{"formula": "CuIn₃Ni₂", "sg": "Cmmm, No. 65", "case": "on the lattice of Ni2AuIn3", "xc": "LDA", "near-Fermi-level density of states (DOS, window half-width ≈ 0.2 eV) [states/eV per atom]": 0.487}